Q: What does GGA-PBE give for monoclinic Ge₂BiSbTe₅(010) surface (#8) (9.3 Å film)?
A: The average nearest-neighbor distance is 2.819 Å, the height difference between the highest and lowest nuclei in the film is 6.452 Å and the shortest nearest-neighbor distance is 2.731 Å.